Formula & Symmetry & Case & Functional & Remark & Result \\
\hline
dissociation of adsorbed TaI$_2$ into adsorbed TaI and I on the C-covered, Al-terminated Al$_3$Ta(110) surface (9.3 C nm⁻²) & - & slab area 1.4 × 10⁻¹⁴ cm² per cell & rev-vdW-DF2 & the layer has a lower arrangement that the search missed; the surface itself rearranges; counts from the reactant's rearranged layer; the top may be too high, as its layer is in a higher form than the reactant's; the search may have missed a lower arrangement of the layer; may include a further rebuilding of the surface & length of the breaking Ta-I bond in the transition state 5.80 Å; imaginary frequency of the transition state (magnitude, rigid slab) 9 1/cm; ΔZPE‡ (forward) 0.00 eV \\
wurtzite gallium mononitride & - & Mn substitutional on Ga next to a Sc substitutional on Ga, charge 0, spin 2, about Cs symmetry, nucleus: Ga with 4 N at 1.92 to 1.95 Å, 3.22 Å from the atom with the most spin, mean of 2 alike & r²SCAN on HSE06 geometries & the isotropic part lacks core polarization; in a test radical the isotropic part was over 25% off the all-electron value & isotropic hf interaction constant a of ⁶⁹Ga 18.7 MHz; Ga-69 dipolar hyperfine constant A$_{dip}$ (A∥ = A$_{iso}$ + 2A_dip) 1.08 MHz \\
MnCl2(10-14) & - & reaction Mn(acnac)* + Cl* + Hacnac(g) → Mn(acnac)2* + HCl(g) (acnac = 4-iminopent-2-en-2-olate) at a top Mn atom (originally bonded to 5 Cl), 1.58 nm² cell & rev-vdW-DF2//r²SCAN+rVV10 & not checked against measurements & reaction energy of the ligand uptake step 0.41 eV \\
hafnium(IV) oxide & Pca2$_1$, no. 29 & Sc substitutional on Hf next to a Si substitutional on Hf, charge -1, C1 symmetry, local vibrational mode: the 2nd highest of 2, mainly a stretch of O-Si & r2SCAN meta-GGA & its lab check passed, but had no case like this; the structure may be metastable in r2SCAN; may lie within the host's longitudinal optical band & ν$_{harm}$ 829 1/cm; harmonic wavenumber for ²⁸Si → ³⁰Si isotopic substitution at the Si atom of the defect 826 1/cm; ¹⁸O-labelled mode wavenumber in the harmonic approximation (label replacing one ¹⁶O at 1.67 Å from the Si of the defect) 802 1/cm \\
Si diffusion along the coherent interface of W(001) with TiN(001) & - & 1:1 lattice match, 0° rotation, strains of 5.9% and 5.9% in TiN & RPBE & the same calculation in r2SCAN missed its lab check; an idealized interface & excess energy of Si on a substitutional site over the most favorable Si configuration there 0.00 eV; relative stability of the Si_W–V_W pair (energy above the most stable Si state there) 2.76 eV \\
monoclinic gallium sesquioxide & - & C substitutional on O next to a Zn substitutional on Ga, charge 0, spin 1/2, on the Ga site with 4 O at a mean 1.84 Å and the O site with 3 Ga at a mean 1.87 Å, about C1 symmetry, nucleus: Ga with 4 O at 1.92 to 2.18 Å and 1 C at 2.00 Å, 2.0 Å from the atom with the most spin & r²SCAN on HSE06 geometries & - & ⁶⁹Ga quadrupole coupling constant -41.2 MHz; net unpaired spin inside the atomic Voronoi polyhedron 0.001 electrons \\
the reaction Rh(cyclo[CH2CH2CHCHCH2CHCHCH])(Cp)* → Rh(Cp)* + cyclo[CH2CH2CHCHCH2CHCHCH]* on Rh(100) & - & - & r²SCAN+rVV10//rev-vdW-DF2 & this method puts whole depositions too far uphill; an adsorbate's ring lies on the surface, and has nearly left its metal & reaction energy relative to isolated adsorbed species, without coadsorbate interactions -0.44 eV \\
Si$_{0.5}$Ge$_{0.5}$(100), with OH on each dimer's Si and H on its Ge, on alternate sides of the row & - & band of the rock of CH3 bonded to Si (mixed with the antisymmetric Si-C stretch of CH3 bonded to Si; the 2nd highest in wavenumber of 3 such; 2 modes per cell) at the reacting site after the step O-H* + SiMe3(NMe2) → O-SiMe3* + HNMe2, computational cell 1.2 nm² in area & r²SCAN+rVV10 & one random arrangement of the alloy; the product may have lower forms & mean harmonic wavenumber weighted by IR intensity 770 1/cm \\
a single Zn adatom on bare ZrN(100) & - & unreacted with the surface & DFT (PBEsol) & the same calculation in r2SCAN+rVV10 missed its lab check & adsorption energy relative to the isolated gas-phase atom (positive = exothermic) 0.70 eV \\
platinum dialuminide & Fm-3m, no. 225 & fluorite structure, [100] tension at a constant hydrostatic pressure of 8 GPa, other stress components relaxed, stress and strain relative to the hydrostatic state & RPBE & past the first instability in r2SCAN & Cauchy stress at 55% tensile strain 40.5 GPa; Cauchy stress at 57.5% tensile strain 40.4 GPa; Cauchy stress at 60% tensile strain 40.0 GPa; Cauchy stress at 62.5% tensile strain 39.4 GPa \\
zinc-blende ZnSe & F-43m, no. 216 & Se vacancy, μ$_{tot}$(q = +1) = 1 μB, μ$_{tot}$(q = 0) = 0 μB & HSE06 hybrid DFT & one charge is never the lowest (negative U); from an extrapolated curve; such values missed their lab check & relaxation energy in charge state +1, from the equilibrium geometry of charge state 0 1.22 eV \\
O at the Σ3 (112)[1-10] symmetric tilt grain boundary (coherent twin) in bcc W & - & interstitial, 1.36 solute atoms per nm² & r2SCAN meta-GGA & - & minimum O-W distance 2.03 Å; q$_{Bader}$(O solute) -1.34 e; GB expansion along the plane normal, referenced to the clean GB 0.05 Å \\
H-terminated Ge(111) (one H per surface Ge atom) & - & etch step (*Ge)SiH3 → *GeH + SiH2(g) (SiH2 leaving), simulation box with 1.25 nm² in-plane area & r²SCAN+rVV10 & - & ΔE$_{ZPE}$ to the separated products -0.16 eV \\
amorphous In-Ga-Zn-O (In:Ga:Zn = 3:2:1) & - & O atom (bonded to 1 In, 1 Ga and 1 Zn; 2.59 Å from the defect) at interstitial H (charge -1; as a hydroxyl; nearest metals Ga at 2.4 Å, In at 2.8 Å, Zn at 2.9 Å, Zn at 3.0 Å and Ga at 3.6 Å) & r2SCAN meta-GGA & such values missed their lab check; a learned potential made the glass; it may ionize in a larger cell; metals trap two of the electrons, and in HSE06 such forms are almost never as stable as charge +1; includes a lasting rearrangement of the glass & ¹⁷O C_Q 4.53 MHz; EFG tensor asymmetry 0.33 \\
amorphous Si$_{40}$O$_{70}$ (SiOₓ, x = 1.75) & - & reaction Si-Si + HCl → Si-Cl + H-Si of one molecule with one Si-Si bond, at one 2.35 Å bond selected for low transition-state energy, attacked Si coordinated by 3 O and 1 Si, leaving Si by 3 O and 1 Si, its other bonds at 105°, 112° and 116° to the breaking bond & r²SCAN on r²SCAN+rVV10 geometries & the same calculation in r2SCAN+rVV10 missed its lab check on reaction energies; the glass is a bond-switching model & energy of reaction from the separated gas molecule and glass, negative when energetically favored -0.17 eV \\
clean InP(110) & - & band of the Mo-Cl stretch of Cl bonded to Mo (one mode per cell) at the reacting site after the step MoO2Cl2 → MoO2Cl* + Cl*, computational cell 1.5 nm² in area & r²SCAN+rVV10 & the product may have lower forms & ν̃_harm 450 1/cm \\
cubic yttrium sesquioxide & - & Al substitutional on Y, on Y bonded to 6 O at 2.28 Å on average, magnetization 1 μB per cell at charge +1 and 0 μB per cell at charge 0 & HISS & the host also self-traps holes; from an extrapolated curve; such barriers missed their lab check, and real ones can be far lower & classical hole trapping barrier from configuration-coordinate potential energy curves, defect charge 0 before capture 0.00 eV \\
wurtzite AlN with Y on 8.33% of the cation sites & - & (0001) film at +1% biaxial strain, one quasi-random Al44Y4N48 cell, uniform polarization reversal through the layered hexagonal structure & r²SCAN+rVV10 & not checked against measurements & transition-state energy for polarization switching, relative to the initial polar state 336.8 meV per formula unit; energy difference between the reversed and initial states at fixed dopant positions 0.6 meV per formula unit \\
zinc-blende gallium monoarsenide & - & Pt substitutional on Ga, q = +1 & DFT (PBEsol) & rough, as its electronic state depends on the k-points; the force constants are rough; sensitive to a small gap between the defect's levels & longitudinal force constant Φ$_L$(Pt–As) for the 4 As atoms nearest to Pt 7.4 eV/Å² \\
the reaction Ni(CH2CHCH2)2* → Ni(CH2CHCH2)(CH2CCH2)* + H* on Ni-terminated δ-Ni2Si(100) (axes b < a < c) precovered with 5.7 Cl per nm² & - & 1.05 nm² cell & RPBE//rev-vdW-DF2 & the layer rearranges into a higher form than its reference, and a lower one may exist; DFT didn't follow the whole path & transition-state energy relative to the gas-phase reactant 1.80 eV \\
short-circuited Pt(001)/BaTiO$_3$(001)/Pt(001) capacitor with a tetragonal P4mm film & - & BaO-terminated, 17 cation planes thick, fcc Pt electrodes lattice-matched to the film, sharp monodomain model, top interface's terminal cations fully replaced by Pb & TASK on r²SCAN+rVV10 geometries & not checked against measurements; such voltages were far off in lab checks, mostly with the wrong sign & built-in potential difference at zero D field (electron SBH, top minus bottom) -0.16 V \\
fluorinated rutile SnO$_2$(110) slab with 9.3 surface F per nm² & - & reaction Sn* + 4 F* + HNMe2(g) → Sn vacancy + SnF3(NMe2)(g) + HF(g) at a top Sn atom (originally bonded to 5 O and 1 F), periodic surface cell, 1.29 nm² in area & ωB97M-V//r²SCAN+rVV10 & r2SCAN+rVV10 missed its lab check on which materials etch; sensitive to the slab's thickness & overall ΔE per removed atom 6.27 eV \\
HfO$_2$ + 3.12 at.% Sc + 3.12 at.% V (cation basis), orthorhombic Pbca, antipolar & - & no applied stress, one SQS realization with cell contents Hf$_{30}$ScVO$_{64}$ & r²SCAN+rVV10 & - & average volume per cation 32.66 Å^3 \\
clean Au(111) slab & - & removal of one surface atom as Au(g), periodic surface cell, 0.87 nm² in area & r²SCAN+rVV10 & not checked against measurements; an upper bound & removal energy of the most easily removed site found, with surface species providing any ligands 4.62 eV \\